DFT results

InGaZnO4 in a low-density amorphous state at 4.75 g/cm³, O atom (bonded to 1 In, 1 Ga and 1 Zn at 1.84 to 2.09 Å), undefected host, quenched structure no. 7 by HSE06 on r²SCAN geometries (remark: such values missed their lab check; a learned potential made the glass) -> NQCC C_Q for ¹⁷O 4.96 MHz
amorphous In-Ga oxide (In:Ga = 1:5), O atom (bonded to 3 Ga; 2.56 Å from the defect) at an O vacancy (charge 0; the missing O was bonded to 3 Ga; nearest metals Ga at 1.4 Å, Ga at 1.5 Å, Ga at 2.3 Å, Ga at 2.7 Å and Ga at 3.4 Å) by HSE06 on r²SCAN geometries (remark: such values missed their lab check; a learned potential made the glass; includes a lasting rearrangement of the glass) -> NQCC C_Q for ¹⁷O 5.38 MHz
amorphous In-Ga-Zn oxide (In:Ga:Zn = 3:1:2), O atom (of a hydroxyl; neighbours In at 2.17 Å (which has 6 O), In at 2.27 Å (5 O); H at 0.966 Å; 0.97 Å from the defect) at an O vacancy holding two H (charge +2; as one H on metal and a hydroxyl; the missing O was bonded to 2 In and 1 Ga; nearest metals Ga at 1.8 Å, In at 2.2 Å, In at 2.4 Å, Ga at 3.4 Å and Zn at 3.5 Å) by HSE06 on r²SCAN geometries (remark: such values missed their lab check; a learned potential made the glass) -> NQCC C_Q for ¹⁷O -6.57 MHz, η (EFG) 0.53
a-InGaZnO (In:Ga:Zn = 4:1:1), O atom (bonded to 3 In and 1 Zn; 3.83 Å from the defect) at an O vacancy (charge 0; the missing O was bonded to 3 In and 1 Zn; nearest metals Zn at 1.9 Å, In at 2.0 Å, In at 2.1 Å, In at 2.3 Å and In at 3.7 Å) by r²SCAN (remark: such values missed their lab check; a learned potential made the glass; it may ionize in a larger cell) -> NQCC C_Q for ¹⁷O -2.83 MHz, η (EFG) 0.49
a-InGaZnO (In:Ga:Zn = 5:1:6), O atom (bonded to 2 In, 1 Ga and 1 Zn at 1.92 to 2.40 Å), undefected host, quenched structure no. 4 by HSE06 on r²SCAN geometries (remark: such values missed their lab check; a learned potential made the glass) -> NQCC C_Q for ¹⁷O -2.79 MHz
a-InGaZnO (In:Ga:Zn = 2:1:2), O atom (bonded to 1 In, 2 Ga and 1 Zn; to 1 In and 2 Ga without the defect; 2.07 Å from the defect) at interstitial H (charge -1; as a hydroxyl; nearest metals Zn at 2.3 Å, In at 2.5 Å, Zn at 2.5 Å, In at 2.6 Å and Ga at 2.7 Å) by r²SCAN (remark: such values missed their lab check; a learned potential made the glass; it may ionize in a larger cell; metals trap two of the electrons, and in HSE06 such forms are almost never as stable as charge +1; includes a lasting rearrangement of the glass) -> NQCC C_Q for ¹⁷O 4.14 MHz, η (EFG) 0.57
amorphous In-Ga-Zn oxide (In:Ga:Zn = 1:1:2), O atom (bonded to 2 In and 2 Zn; 3.91 Å from the defect) at an O vacancy holding two H (charge 0; as two H on metals; the missing O was bonded to 1 In, 1 Ga and 2 Zn; nearest metals In at 1.9 Å, Zn at 2.4 Å, Zn at 2.4 Å, Ga at 2.7 Å and Zn at 3.4 Å) by HSE06 on r²SCAN geometries (remark: such values missed their lab check; a learned potential made the glass; includes a lasting rearrangement of the glass) -> NQCC C_Q for ¹⁷O -3.02 MHz
a-InGaZnO (In:Ga:Zn = 2:1:1), O atom (bonded to 2 Ga and 2 Zn; 3.26 Å from the defect) at interstitial H (charge -1; as a hydroxyl; nearest metals Zn at 2.4 Å, Zn at 2.5 Å, In at 2.6 Å, In at 2.8 Å and In at 3.0 Å) by LAK on r²SCAN geometries (remark: such values missed their lab check; a learned potential made the glass; metals trap two of the electrons, and in HSE06 such forms are almost never as stable as charge +1) -> NQCC C_Q for ¹⁷O 1.87 MHz
a-InGaZnO (In:Ga:Zn = 5:1:3), O atom (bonded to 3 In and 1 Zn at 2.02 to 2.40 Å), undefected host, quenched structure no. 1 by r²SCAN (remark: such values missed their lab check; a learned potential made the glass) -> NQCC C_Q for ¹⁷O 3.24 MHz, η (EFG) 0.31